At the r2SCAN meta-GGA level, the (010) face of AlCu2Ti3 (space group Pmmn) (4.2 Å thick film) shows an electronic DOS in a window of about ±0.2 eV centered on the Fermi energy of 0.977 states/eV per atom. According to RPBE, O substituting for N in MoN (space group P63/mmc) (25% O) has an electronic DOS in a window of about ±0.4 eV centered on the Fermi energy of 0.599 states/eV per atom. At the LAK level, BiSb3Sn4O14 (space group R-3m) shows a hole effective mass (harmonic mean over directions) of 3.177 mₑ. According to r2SCAN meta-GGA, a free-standing 2D crystal of Ga6Te2SSe3 has a mean nearest-neighbour distance of 2.448 angstrom, a geometric thickness (center to center of the outermost atoms) of 4.939 angstrom, a lattice constant a of 6.659 angstrom, an average distance d_avg from Te to the 3 nearest atoms of 2.643 angstrom and an average distance d_avg from S to the 3 nearest atoms of 2.330 angstrom. According to DFT-LDA, a free-standing 2D crystal of BiSbBr6 has an E_vac − E_CBM of 4.36 eV. According to DFT-LDA, the (110) surface of NbRu2Al (space group P4/mmm) (6.5 Å film) has an electronic DOS in a window of about ±0.2 eV centered on the Fermi energy of 0.761 states/eV per atom. At the GGA-PBE level, the (11-20) face of Al2NP (space group P3m1) (8.7 Å thick film) shows an IP of 5.06 eV. According to HSE06 hybrid DFT, the (110) face of Al3PN2 (space group Cmc21) (10.1 Å thick film) has a calculated energy gap of 3.15 eV.